ScIn2Se4 in R-3m was studied in r²SCAN, where its average volume per atom equals 28.1 Å^3/atom. VHSe2 in R3m was studied in r²SCAN+rVV10, where its density equals 5.77 g/cm^3, its decomposition energy (negative if stable) equals 30 meV/atom and its cohesive energy (E_coh) equals 3.78 eV atom⁻¹.